Calculated properties

Q: What does DFT (r2SCAN) give for AlGa6N6As in R3m, rhombohedral (2 GPa)?
A: The average DOS within approximately ±0.4 eV of the Fermi level is 0.122 states/eV per atom.

Task: estimate the DFT (r2SCAN) result for NiW7 in I4/mmm, tetragonal (in the Ta7Ni lattice).
Answer: nearest-neighbor distance averaged over all atoms 2.804 angstrom and average W-site bond length (first coordination sphere) 2.985 angstrom

Q: What does hybrid DFT (HSE06) give for AlGa2PSe3 in Cm, monoclinic?
A: The calculated bandgap is 1.49 eV.

Q: What does SevenNet-l3i5 (machine-learned potential) give for Pt2CoFe in Pmmm, orthorhombic?
A: The average volume per atom is 13.3 Å³ per atom.

Q: What does DFT (PBEsol) give for Sc2AsBi in P4/mmm?
A: The average DOS within approximately ±0.2 eV of the Fermi level is 0.154 states/eV per atom, the mean carrier speed at the Fermi energy is 5.813 10⁵ m/s, the shear modulus (VRH average) is 42.97 GPa, the Young's modulus E in the Hill approximation is 108.6 GPa, the C11 is 130.9 GPa and the C12 is 71.43 GPa.

Task: estimate the DFT (LDA) result for Tl2LiGaF6 in Fm-3m.
Answer: average volume per atom 12.8 Å³ per atom

Task: estimate the MACE-MPA-0 (machine-learned potential) result for CaCuO2 in Cmmm.
Answer: average volume per atom 12.1 Å³ per atom

Task: estimate the GW (G0W0 from r2SCAN) result for TiZr2HfO8 in C222, orthorhombic (+1.5% equibiaxial strain in (010)).
Answer: calculated smallest direct gap 4.731 eV